DFT results

We ran PBE on orthorhombic In₂GaAsSb₂ in Imm2, no. 44 (+0.75% uniaxial strain parallel to [010]) and found that its atomic volume is 32 A^3/atom.
We ran MACE-MPA-0 (machine-learned potential) on tetragonal magnesium dichloride in P4₂/mnm, no. 136 (+2% (001) biaxial strain, out-of-plane dimension fixed) and found that its strain energy is 3.647 meV/atom and its mean in-plane stress σ∥ (positive = tensile) is 1.170 GPa.
When orthorhombic CuAlSSe in Pmm2, no. 25 is calculated with r²SCAN, the atomic volume is 20 A^3/atom.
We ran r²SCAN on rhombohedral Gd₂MnAlO₆ in R-3, no. 148 and found that its calculated energy gap is 0.0 eV.
We ran GFN1-xTB (tight binding) on orthorhombic ordered Ge₀.₃₇₅Si₀.₆₂₅ in Cmm2, no. 35 (at a pressure of 2 GPa) and found that its atomic volume is 22 A^3/atom.
We ran PBEsol on tetragonal cesium dibromochloride in P4/mmm, no. 123 and found that its lattice parameter a is 4.796 Å, its c is 8.007 Å, its density ρ is 2.959 g/cm³ and its mean nearest-neighbour distance is 2.747 Å.
We ran SevenNet-0 (machine-learned potential) on rhombohedral MgNiFe₄O₈ in R3m, no. 160 (remark: not the ground state) and found that its atomic volume is 11 A^3/atom.
We ran PBEsol on orthorhombic Al₃P₂As in Imm2, no. 44 (-2.25% uniaxial strain parallel to [001]) and found that its min. optical phonon freq. at Γ (imag. as negative) is 106.1 cm^-1 and its average ε∞ is 8.721.
We ran PBEsol on monoclinic Rb₄ZnHgCl₈ in Pm, no. 6 (using the Cs₄ZnHgCl₈ cell parameters) (remark: doubtful) and found that its reciprocal of the direction-averaged inverse hole effective mass is 1.394 m_e.
We ran PBEsol+D3(BJ) on Mg2SnGeO6 in R3 (+6.75% shear strain between [1-100] and [0001]) and found that its calculated energy gap is 3.3 eV.
When GeSi3O8 in Pmmm (-1.5% uniaxial strain along [001]) is calculated with SCAN, the average electron effective mass is 0.44 m_e.
When Ca2SiO4 in P63mc is calculated with LDA, the calculated energy gap is 3.1 eV.